DFT results

[DFT (PBEsol)] a-SiO2 (4.1 OH/nm²), band of the bend of CH bonded to two C and Hf (the 2nd highest in wavenumber of 6 such; one mode per cell) at the reacting site after the step O-H* + (O)2Hf(C5H5)(NMe2)* → (O)3Hf(C5H5)* + HNMe2 (earlier: HfCp(NMe2)3 binds at O-H and loses NMe2 as HNMe2, then the grafted group loses NMe2 as HNMe2 to another O-H), supercell cross-section 1.5 nm² (remark: such values missed their lab check in r2SCAN+rVV10; one small patch, and a learned potential made the glass; the product may have lower forms): harmonic vibrational wavenumber ν̃ = 1227 cm⁻¹